HfZrTiSnS8 (P2/m) was studied in r2SCAN+D3(BJ), where its Sn–neighbour distance averaged over the 6 closest atoms equals 2.555 angstrom and its Ti–neighbour distance averaged over the 6 closest atoms equals 2.456 angstrom. CuFe4Rh5(101) (P4/mmm, no. 123) (5.8 Å film) was studied in HISS, where its magnetization M equals 1.97 μB/atom. Within r²SCAN, the (100) surface of VRh2Ga (I4/mmm) (5.9 Å film) is found to have a magnetization M of 0.39 μB/atom. Within r²SCAN, Au2ZnAgPd4In4 (Cm) is found to have a formation energy from the elements of -0.34 eV per atom.